DFT results

Pd monovacancy on the Pd termination of Fe₂P-type Pd₂Si(101̄1), ideal cut, lowest-energy termination / r2SCAN (remark: not checked against measurements; the vibrations may not be converged with the k-points; a lower path may exist; the crystal distorts easily, so it may depend on the cell; may be far off, as the crystal is nearly unstable; the path runs obliquely to this direction) / Vineyard attempt frequency along [010]: 71 THz
O interstitial in amorphous In-Ga-Zn-O (In:Ga:Zn = 3:1:1), at a site where it rests at charge 0 as a peroxide ion, with O bonded to Zn at 1.97 Å, Ga at 2.04 Å, and O bonded to In at 2.09 Å, In at 2.19 Å, Fermi level at the conduction band minimum, against ½O2 / r2SCAN (remark: a learned potential made the glass; not checked against measurements, and a related check on crystals missed; a single hole may be bound too weakly; one site in one model) / energy of formation for charge state -1: 0.78 eV